DFT results

[DFT (r2SCAN)] CoAu2Zn8 (space group Immm): nearest neighbours (Co–Zn) = 2.53 Å, nearest neighbours (Zn–Zn) = 2.58 Å, nearest neighbours (Au–Zn) = 2.64 Å
[r²SCAN+rVV10] triclinic C18H28MnN6O2S2 (space group P-1): nearest neighbours (H–O) = 0.98 Å, nearest neighbours (H–C) = 1.08 Å, nearest neighbours (N–C) = 1.18 Å, nearest neighbours (C–S) = 1.63 Å, nearest neighbours (N–Mn) = 2.15 Å
[DFT (r2SCAN)] monoclinic Ca2YbSbO6 (space group Pc): nearest neighbours (Sb–O) = 1.97 Å, nearest neighbours (Yb–O) = 2.20 Å, nearest neighbours (Ca–O) = 2.23 Å
[r²SCAN+rVV10] C14H15BrClN3O3 (space group P-1): nearest neighbours (C–Br) = 1.90 Å
[r²SCAN+rVV10] monoclinic Ca4SnSe5 (space group C2/m): nearest neighbours (Ca–Se) = 2.95 Å, nearest neighbours (Sn–Se) = 3.00 Å
[DFT (r2SCAN)] cubic K2FeIO6 (space group Fm-3m): nearest neighbours (I–O) = 1.89 Å, nearest neighbours (Fe–O) = 2.03 Å, nearest neighbours (K–O) = 2.77 Å
[DFT (r2SCAN)] tetragonal ScZr4N4 (space group I4/m): nearest neighbours (Zr–N) = 2.19 Å, nearest neighbours (Sc–N) = 2.29 Å
[r²SCAN+U] piemontite (Ca2MnAl2Si3O12(OH)): nearest neighbours (H–O) = 0.97 Å, nearest neighbours (Si–O) = 1.57 Å, nearest neighbours (Al–O) = 1.85 Å, nearest neighbours (Mn–O) = 1.86 Å, nearest neighbours (Ca–O) = 2.24 Å
[DFT (r2SCAN)] monoclinic Ba2Ca2Ni3C5 (space group C2/m): nearest neighbours (C–C) = 1.29 Å, nearest neighbours (Ni–C) = 1.80 Å, nearest neighbours (Ca–C) = 2.58 Å, nearest neighbours (Ba–C) = 2.88 Å
[DFT (r2SCAN)] monoclinic Na3HO (space group P21/m): nearest neighbours (Na–H) = 2.24 Å, nearest neighbours (Na–O) = 2.32 Å
[DFT (r2SCAN)] tetragonal TbPS4 (space group I41/acd): nearest neighbours (P–S) = 2.03 Å, nearest neighbours (Tb–S) = 2.83 Å
[r²SCAN+U] rhombohedral Cu3Ni(OH)6Br2 (space group R-3m): nearest neighbours (O–H) = 0.98 Å, nearest neighbours (Cu–O) = 1.99 Å, nearest neighbours (Ni–O) = 2.10 Å, nearest neighbours (H–Br) = 2.17 Å
[r²SCAN+rVV10] trigonal CsTlGa2I8 (space group P-3): nearest neighbours (Ga–I) = 2.55 Å, nearest neighbours (Tl–I) = 3.43 Å, nearest neighbours (Cs–I) = 4.28 Å
[DFT (r2SCAN)] orthorhombic KCuZnS2 (space group Cmme): nearest neighbours (Cu–S) = 2.14 Å, nearest neighbours (Zn–S) = 2.38 Å, nearest neighbours (K–S) = 3.30 Å
[DFT (r2SCAN)] RaBe2Si2O7 (space group Pmn21): nearest neighbours (Be–O) = 1.59 Å, nearest neighbours (Si–O) = 1.61 Å, nearest neighbours (Ra–O) = 2.84 Å
[DFT (r2SCAN)] monoclinic Sr2Pd2Pb (space group C2/c): nearest neighbours (Pd–Pd) = 2.73 Å, nearest neighbours (Pd–Pb) = 2.81 Å, nearest neighbours (Sr–Pd) = 3.20 Å
[DFT (r2SCAN)] monoclinic Ca2Cu2Sn (space group C2/c): nearest neighbours (Cu–Cu) = 2.45 Å, nearest neighbours (Cu–Sn) = 2.72 Å, nearest neighbours (Ca–Cu) = 3.06 Å
[r²SCAN+rVV10] In3Se (space group Imm2): nearest neighbours (In–Se) = 2.84 Å
[DFT (r2SCAN)] Y4GeAs2S (space group P2/m): nearest neighbours (Y–Ge) = 2.86 Å, nearest neighbours (Y–As) = 2.88 Å, nearest neighbours (Y–S) = 2.88 Å
[DFT (r2SCAN)] Ta4PtC2 (space group Cmcm): nearest neighbours (Ta–C) = 2.18 Å, nearest neighbours (Ta–Pt) = 2.65 Å
[DFT (r2SCAN)] TaRhAl2 (space group P4/mmm): nearest neighbours (Rh–Al) = 2.55 Å, nearest neighbours (Ta–Al) = 2.85 Å
[DFT (r2SCAN)] cubic SrLaPd4 (space group F-43m): nearest neighbours (Pd–Pd) = 2.77 Å, nearest neighbours (La–Pd) = 3.25 Å, nearest neighbours (Sr–Pd) = 3.25 Å
[DFT (r2SCAN)] orthorhombic LaCu2Zn5 (space group Immm): nearest neighbours (Cu–Zn) = 2.37 Å, nearest neighbours (La–Cu) = 3.11 Å
[DFT (r2SCAN)] tetragonal NaTbF4 (space group I41/amd): nearest neighbours (Tb–F) = 2.29 Å, nearest neighbours (Na–F) = 2.39 Å